r2SCAN-D4/SMD//B3LYP-D4 with no outer waters predicts that the formation of [Zn(C₅H₈NO₂)(H₂O)₄]⁺ from [Zn(H₂O)₆]²⁺ and C₅H₈NO₂⁻ with release of 2 H₂O in aqueous solution (ligand, in any protonation state: L-prolinate) (remark: the same calculation in ωB97M-V/SMD missed its lab check; the method's mean absolute error on like measurements is 8.8 log units) has a binding constant expressed as log10 K at 25 °C of 12.4. r2SCAN-D4/SMD//B3LYP-D4 with no outer waters gives the reaction [SnF₃(H₂O)₃]⁺ + F⁻ ⇌ [SnF₄(H₂O)₂] + H₂O in aqueous solution (remark: the same calculation in ωB97M-V/SMD missed its lab check; the method's mean absolute error on like measurements is 8.8 log units) a binding constant expressed as log10 K at 25 °C of 25.5. ωB97M-V/C-PCM//B3LYP-D4 with no outer waters gives [Bi(H₂O)₈]3+ + Cl- = [BiCl(H₂O)₇]2+ + H₂O (aqueous) (remark: the same calculation in ωB97M-V/SMD missed its lab check) a binding constant expressed as log10 K at 25 °C of 14.5. PBE0-D3(BJ)/SMD//B3LYP-D4 with no outer waters gives the conversion of [Sr(H₂O)₉]²⁺ to dissolved [Sr(SO₄)(H₂O)₇] in water with uptake of one SO₄²⁻ and loss of 2 H₂O (ligand, in any protonation state: sulfate) (remark: the same calculation in ωB97M-V/SMD missed its lab check; the method's mean absolute error on like measurements is 8.8 log units) a binding constant expressed as log10 K at 25 °C of 8.0.